At the HSE06 hybrid DFT level, near-interfacial N_i defect in a SiO2/Si3N4 stack (1.1 Å from interface 2 on the a-SiO2 side, q = +1: 1 N + 1 Si neighbours, q = -3: 3 Si neighbours) (remark: one site in one model; the defect moves or rebonds away from this site; this method missed its lab check) shows an A_iso(17O) of the atom with the highest spin population, q = -2 of -112.4 MHz. At the HSE06 hybrid DFT level, O interstitial near the o-Hf0.5Zr0.5O2(100)/a-SiO2 interface (1.6 Å into the orthorhombic Hf0.5Zr0.5O2 from interface 2, bonded to 2 Hf + 1 O + 1 Zr at charge +2, bonded to 1 Hf + 2 Zr at charge -2) (remark: one site in one model; this method missed its lab check) shows an A_iso(17O) of the atom with the highest spin population, q = +1 of -61.1 MHz. According to HSE06 hybrid DFT, In vacancy with 3 added H atoms near the amorphous HfO2/amorphous In2O3 interface (in the amorphous In2O3, 3.0 Å away from interface 1) (remark: one site in one model; this method missed its lab check) has an A_iso(17O) of the atom with the highest spin population, q = +1 of -35.4 MHz. According to HSE06 hybrid DFT, Zn_Si point defect close to the interface of amorphous SiO2 on amorphous InGaZnO4 (2.3 Å from interface 1 in a-SiO2, coordinated by 4 O) (remark: one site in one model; this method missed its lab check) has an A_iso(17O) of the atom with the highest spin population, q = -1 of -44.8 MHz. At the HSE06 hybrid DFT level, O interstitial in the interfacial region of amorphous Al2O3 on the (-201) surface of β-Ga2O3 (distance to interface 1 = 3.1 Å, in a-Al2O3, local coordination 2 Al + 1 O at q = +2, 3 Al at q = -2) (remark: one site in one model; its depth differs with its charge; this method missed its lab check) shows an A_iso(17O) of the atom with the highest spin population, q = +1 of -52.0 MHz. At the HSE06 hybrid DFT level, interstitial-type O defect near the boundary of non-crystalline ZrO2 on non-crystalline Al2O3 (distance to interface 1 = 4.9 Å, in a-Al2O3, local coordination 2 Al + 1 O at q = +2, 4 Al at q = -2) (remark: one site in one model; this method missed its lab check) shows an A_iso(17O) of the atom with the highest spin population, q = +1 of -50.8 MHz. At the HSE06 hybrid DFT level, Zn_Al point defect close to the interface of amorphous Al2O3 on amorphous InGa3Zn2O8 (1.5 Å from interface 1 in a-Al2O3, coordinated by 4 O) (remark: one site in one model; this method missed its lab check) shows an A_iso(17O) of the atom with the highest spin population, q = 0 of -51.5 MHz. According to HSE06 hybrid DFT, interstitial-type O defect near the boundary of non-crystalline HfO2 on non-crystalline InGaZn4O7 (depth of 0.1 Å in amorphous HfO2 from interface 2, 1 O neighbor(s) in charge state +2, 2 Hf and 1 In neighbor(s) in charge state -2) (remark: one site in one model; this method missed its lab check) has an A_iso(17O) of the atom with the highest spin population, q = +2 of -42.8 MHz. At the HSE06 hybrid DFT level, interstitial-type O defect near the boundary of non-crystalline HfO2 on non-crystalline InGaZnO4 (5.9 Å inside amorphous InGaZnO4 from interface 2, coordinated by 1 In, 1 O and 1 Zn in the 0 charge state and by 1 Ga, 1 In and 1 Zn in the -2 state) (remark: one site in one model; its depth differs with its charge; this method missed its lab check) shows an A_iso(17O) of the atom with the highest spin population, q = -1 of -103.6 MHz. According to HSE06 hybrid DFT, interstitial O near the interface of amorphous HfO2 on amorphous InGa3Zn2O8 (0.7 Å into the amorphous HfO2 from interface 1, bonded to 2 O at charge +2, bonded to 2 Hf + 2 Zn at charge -2) (remark: one site in one model; this method missed its lab check) has an A_iso(17O) of the atom with the highest spin population, q = +1 of -51.8 MHz.